- FeC6Ge2N6 (space group P-3), under 2 GPa pressure: r2SCAN+rVV10 mean distance to the nearest neighbour 1.326 Å, shortest distance from Fe to its first shell of neighbours 1.859 Å, longest distance from Fe to its first shell of neighbours 1.859 Å